- the reaction CH3OH* → CH3* + OH* on Ni/Si-terminated NiSi(010) (axes b < a < c): harmonic transition-state theory on optB88-vdW//rev-vdW-DF2 (remark: the same calculation in rev-vdW-DF2 missed its lab check on barriers) decadic logarithm of the forward rate coefficient in s⁻¹ at 200 °C 4.2, decadic logarithm of the forward rate coefficient in s⁻¹ at 300 °C 6.0, decadic logarithm of the forward rate coefficient in s⁻¹ at 400 °C 7.2, log10 of the reverse rate coefficient in s⁻¹ per surface site at 300 °C, for unit coverages of the reacting species -10.1, log10 of the reaction probability per incident gas molecule at 300 °C -3.1
- Cu (Fm-3m), solute Ru on the (111) surface, unreconstructed, with the B step (close-packed, with a triangular microfacet), on the vicinal (332) surface with terraces 11.7 Å wide, one Ru per 7.6 Å of step, with Ru in place of a step-edge Cu atom: GGA-PBEsol (remark: converged only to about 0.04 eV) change in work function (Φ − Φ_clean) 0.08 eV
- gas-phase reaction BCl2(StBu) → BCl2(SH) + Me2C=CH2: PBE0-D3(BJ) (remark: not checked against measurements) reaction enthalpy at 298 K 85.0 kJ mol⁻¹, entropy of reaction at 298 K and 1 bar 185 J/(mol K)
- SiCH2CHCH2_ad → CH2CHCH2_ad + Si_ad on Si-terminated CoSi2 (111): RPBE//rev-vdW-DF2 (remark: not checked against measurements) reaction energy E_rxn, non-interacting separate adsorbates 0.49 eV
- amorphous InGaZnO4 of low density (5.53 g/cm³), Zn atom (bonded to 5 O at 1.93 to 2.14 Å), defect-free, quenched sample 6: HSE06 on r²SCAN geometries (remark: such values missed their lab check; a learned potential made the glass) ⁶⁷Zn NQCC (C_Q) 17.5 MHz
- HCl adsorbed on hydroxylated wurtzite ZnO(10-10), with 3.0 terminal OH, 3.0 bridging OH and 3.0 H2O per nm², molecular adsorption, coverage 0.75 nm⁻²: RPBE-D3//r²SCAN+rVV10 (remark: not checked against measurements; at best metastable, as a reacted form is lower in r2SCAN+rVV10) adsorbate binding energy Eb (more negative = stronger binding) -0.45 eV
- C6H6 adsorbate on Ru(10-11): rev-vdW-DF2 shortest C-Ru distance (adsorbate C, surface Ru) 2.16 Å, max. C-C bond length (adsorbate) 1.47 Å
- 4H-silicon carbide (P63mc, #186), complex formed by a vacancy on the carbon sublattice and magnesium incorporated on the silicon sublattice, 4H polytype, charge -1, spin 1/2, on the hexagonal site of C and the quasi-cubic site of Si, about Cs symmetry, nucleus: Si with 4 C at 1.88 to 1.89 Å, 6.26 Å from the atom with the most spin, mean of 2 alike: HSE local spin population from Voronoi analysis 0.010 electrons, s-orbital spin population in the atom's PAW sphere 0.002 electrons, integrated p spin density inside the atomic PAW sphere 0.003 electrons, d-projected spin magnetization within the atom's PAW sphere 0.002 electrons
- gaseous CrCp⁺, quintet, cation of: (cyclopentadienyl)chromium: ωB97X-D3(BJ) center-to-ligand d_min(Cr–C) 2.205 Å, longest Cr–C distance from the central atom to a ligand 2.268 Å
- CH3CH2CH3 on the Si/Ti-terminated C54 TiSi2(131) surface (a < b < c setting): rev-vdW-DF2 (remark: this method missed its lab check on binding energies) free energy of adsorption with harmonic vibrational contributions at 200 °C and 10 Pa 0.46 eV, free energy of adsorption with harmonic vibrational contributions at 300 °C and 10 Pa 0.69 eV, free energy of adsorption with harmonic vibrational contributions at 400 °C and 10 Pa 0.91 eV
- O-deficient monoclinic HfO2 (P21/c) with 1.56% of O sites vacant and uncompensated, lattice-matched to the (111) plane of the polar phase at +2% biaxial strain, in its own lowest-energy orientation, Hf32O63 supercell: DFT-LDA (remark: not checked against measurements) energy referenced to the polar Pca21 film -15.2 meV per formula unit
- rocksalt-structured SrO/BaO superlattice with (110) interfaces, 2 and 2 cation planes in turn, stress-free, space group Pmmn, pseudocubic axes a ≤ b, single domain at 0 K and fixed strain: DFT-LDA (remark: not checked against measurements) lowest principal static k-value 32.2, principal static dielectric constant ε2 (ε1 ≤ ε2 ≤ ε3) 37.9, largest principal static dielectric constant 52.9
- first transition state in the aqueous cleavage of the Hf-N bond of Hf(OH)3-NH2 (a cluster model of the oxidised surface of a nitride of Hf) by HF with H3O⁺, 3 further explicit waters, etchant at 1 mol/L, its parts already together, a path on which the metal first binds the new group; at this point: Hf-F forms: B3LYP-D4/C-PCM interatomic distance r(Hf-N) for the bond to the departing group 2.330 Å, abs(ν_imag) 129 cm⁻¹, incipient Hf–F bond length 2.954 Å, angle between the incoming and leaving groups at the reaction center 128 deg
- wurtzite GaN with Ca on 4.17% of the cation sites and Nb on 2.08% of the cation sites, stress-free, one quasi-random Ga45Ca2NbN48 cell, uniform polarization reversal through the layered hexagonal structure: r²SCAN+rVV10 (remark: not checked against measurements) ferroelectric switching energy barrier 424.0 meV per formula unit, total energy change on polarization reversal with the dopant configuration frozen 0.8 meV per formula unit, Psp (half the switching charge along c) 130.9 μC/cm2
- H2O/2OH defect from one additional water molecule in amorphous In-Ga-Zn-O (cation composition 10:1:1), charge 0, as two hydroxyls, with O bonded to In at 2.12 Å, In at 2.14 Å, and O bonded to In at 2.12 Å, In at 2.18 Å: r²SCAN (remark: a learned potential made the glass) highest local vibrational mode frequency of the defect (harmonic, frozen host) 3504 cm⁻¹, mean Bader charge on those oxygen atoms -1.27 e
- amorphous InGaZnO_x (In/Ga/Zn molar ratio 3/1/1), In atom (with a share of the trapped electrons; neighbours O at 2.08, 2.11 and 2.14 Å; nearest metal In at 2.76 Å; 1.56 Å from the defect) at an O vacancy holding one H (charge -1; as H on metal; the missing O was bonded to 2 In and 1 Zn; nearest metals In at 1.6 Å, In at 2.1 Å, In at 2.2 Å, Zn at 2.6 Å and Zn at 3.1 Å): r²SCAN (remark: not checked against measurements; a learned potential made the glass; it may ionize in a larger cell; metals trap two of the electrons, and in HSE06 such forms are almost never as stable as charge +1; without the cell's charged background, about 0.2 eV higher per unit of positive charge; with the core hole its sign may differ) initial-state In 1s core-level binding energy shift relative to the In average in the defect-free film 0.09 eV, In 1s binding energy shift in the initial-state approximation, relative to the same atom without the defect 0.13 eV
- HfN (hafnium nitride) (Fm-3m, #225), (110) surface, 16.0 Å thick slab, relaxed (1×1) surface cell, cleaved between planes 1.60 Å apart, both surfaces terminated by Hf and N, Hf atom 1.48 Å below the topmost atom: r²SCAN (remark: r2SCAN probably overstates the clean faces' magnetism) outward displacement from the ideal bulk position 0.09 Å, lateral atomic relaxation from the bulk-truncated position 0.00 Å, Bader charge 2.10 e, nearest Hf–N separation 2.116 Å, atomic magnetic moment 0.01 μB
- an isolated pair of neutral Si and Cl atoms, lowest electronic state found, the interaction energy over the bare nuclei's repulsion: scalar-relativistic r²SCAN (remark: not checked against measurements) screening function χ at an internuclear separation of 0.9 Å 0.0267, screening function χ at an internuclear separation of 1 Å 0.0200, screening function χ at an internuclear separation of 1.1 Å 0.0142, screening function χ at an internuclear separation of 1.2 Å 0.00947, screening function χ at an internuclear separation of 1.3 Å 0.00580, screening function χ at an internuclear separation of 1.4 Å 0.00308
- extra Rb atom in organosilicate glass (SiCOH) with CH2 as a quarter of its bridges, q = +1, average of the lowest-energy sites of the cells: r²SCAN (remark: this method missed its lab check; the glass is a bond-switching model) first-neighbour distance of the Rb atom 2.85 Å
- gas-phase dissociative ionization e⁻ + SiMe(OH)2 → Si(OH)2 + CH3⁺ + 2 e⁻: ωB97M-V//ωB97X-D3(BJ) (remark: not checked against measurements) 0 K thermochemical limit for the reaction 11.31 eV
- molecular N2 at an interstitial site in a-In-Ga-O (In:Ga atomic ratio 1:2), site: beside a void, form at q = 0: N2 molecule, metal bonds: none on either N, EC − EF = 0 eV, reference: N2(g): r²SCAN (remark: a learned potential made the glass; not checked against measurements; without dispersion; one site in one model) formation energy in charge state 0 1.21 eV
- bare NiAl(110), Cl atom (bonded to P; one of 3 alike) of intact adsorbed PCl3, coverage 1.08 per nm²: r²SCAN ΔSCF on r²SCAN+rVV10 geometries (remark: not checked against measurements; at best metastable, as a reacted form is lower) Cl 2p3/2 XPS chemical shift referenced to Cl bonded to P in the free PCl3 molecule after addition of the adsorbate-free surface's work function -2.46 eV, initial-state part of BE(Cl 2p3/2) + Φ(adsorbate-free surface) − BE(2p3/2 of P-bonded Cl in PCl3 gas) 0.29 eV, final-state contribution to the Cl 2p3/2 core-level shift relative to Cl bonded to P in gas-phase PCl3, with the work function of the adsorbate-free surface added -2.75 eV
- wurtzite aluminum nitride (P63mc, #186), complex formed by a vacancy on the aluminum sublattice and yttrium incorporated on the aluminum sublattice, total magnetic moment 1 μB for q = -2 and 0 μB for q = -3, metastable configuration at q = -3: HSE06 + one-dimensional multiphonon theory (remark: the carrier changes its orbital on the way; from an extrapolated curve; other routes probably dominate; depends on where the coupling is taken; such values missed their lab check badly, and real capture can be far faster) direct MPE hole capture cross section at room temperature (initial charge -3) 7.9e-19 cm², direct MPE hole capture cross section at 150 K (initial charge -3) 4e-19 cm², direct MPE hole capture cross section at 450 K (initial charge -3) 2.5e-18 cm², hole capture coefficient Cp at room temperature by direct multiphonon capture, initial charge state -3 7.3e-12 cm³/s, Ea of the hole-capture cross-section σp(T) around 300 K (initial charge state q = -3) 0.06 eV
- 2H-molybdenum ditelluride, antimony incorporated on the molybdenum sublattice: r²SCAN+rVV10 nearest-neighbor Sb-Te distance (charge state +1) 2.80 Å, off-center displacement of Sb (charge state +1) 0.80 Å, nearest-neighbor Sb-Te distance (charge state 0) 2.79 Å, off-center displacement of Sb (charge state 0) 0.77 Å, nearest-neighbor Sb-Te distance (charge state -2) 2.86 Å, off-center displacement of Sb (charge state -2) 0.42 Å
- isolated slab with 5 metal-atom layers built from bulk ferroelectric Pca21 HfO2 in the (111) orientation, c as the polar axis, biaxial strain of -1.5%, no adsorbates: r²SCAN+rVV10 (remark: not checked against measurements) film-center polar displacement along the bulk polar direction divided by the bulk polar displacement 73 %, magnitude of the in-plane relative cation–anion displacement in the middle of the slab 0.219 Å, out-of-plane cation displacement relative to the anions at the slab centre (towards the positive face) 0.072 Å
- amorphous In-Zn-O with In:Zn = 1:3, Zn atom (bonded to 4 O; 3.34 Å from the defect) at an O vacancy (charge +2; the missing O was bonded to 1 In and 3 Zn; nearest metals Zn at 2.0 Å, Zn at 2.3 Å, In at 2.6 Å, Zn at 2.7 Å and Zn at 3.3 Å): HSE06 on r²SCAN geometries (remark: such values missed their lab check; a learned potential made the glass; the sign means little, as η is near 1) ⁶⁷Zn NQCC (C_Q) -25.8 MHz
- CHNC on (010)-oriented ScSi with a mixed Sc/Si terminating layer (crystal axes chosen so that c < a < b): r²SCAN+rVV10//rev-vdW-DF2 (remark: the same calculation in rev-vdW-DF2 missed its lab check; the program warned about an electronic state) formation energy E_f with respect to gaseous CH4, NH3 and H2 4.10 eV
- amorphous In-Zn-O with In:Zn = 1:2, In atom (bonded to 6 O; 3.87 Å from the defect) at an O vacancy holding one H (charge +1; as H on metal; the missing O was bonded to 1 In and 3 Zn; nearest metals Zn at 1.6 Å, Zn at 2.3 Å, In at 2.3 Å, Zn at 2.9 Å and Zn at 3.6 Å): HSE06 on r²SCAN geometries (remark: such values missed their lab check, which had only other elements; a learned potential made the glass; includes a lasting rearrangement of the glass) indium-115 quadrupolar coupling C_Q -163 MHz
- HfSiO4 (I41/amd), interstitial H next to interstitial H, in its lowest form at each charge: r²SCAN (remark: not checked against measurements) (2-/0) level relative to the valence band maximum 4.64 eV, pressure coefficient of the (0/-2) charge transition level with respect to the valence band edge 5 meV/GPa, pressure coefficient of the (0/-2) transition level relative to the conduction band, as depth below the CBM 20 meV/GPa
- nickel adatom on tungsten (100): transition-state theory on PBEsol with r²SCAN+rVV10's prefactor (remark: the same calculation in r2SCAN+rVV10 missed its lab check on barriers) jump rate per path along the easiest diffusion direction at 25 °C 1e-08 s⁻¹, jump rate per path along the easiest diffusion direction at 100 °C 0.00014 s⁻¹, jump rate per path along the easiest diffusion direction at 250 °C 7.4 s⁻¹, jump rate per path along the easiest diffusion direction at 400 °C 3100 s⁻¹
- NH2/H-terminated GaN(10-10), with one NH2 per surface Ga and one H per surface N, reaction N-GaMe2* + NH3 → N-GaMe(NH2)* + CH4 (co-reactant's ligand exchange; following N-H* + GaMe3 → N-GaMe2* + CH4; the grafted Ga is bonded to one N and one NH2 of the surface), 0.99 nm² simulation cell: r²SCAN+rVV10 new Ga-N bond length in the product 1.86 Å, new H-N bond length in the product 1.04 Å
- reaction Ir(cod)Cp(g) + 13/2 N2H4(g) → Ir(s) + 13 HCN(g) + 15 H2(g), cod: 1,5-cyclooctadiene: CCSD(T) with measured sublimation enthalpies enthalpy of reaction at 298 K 9.08 eV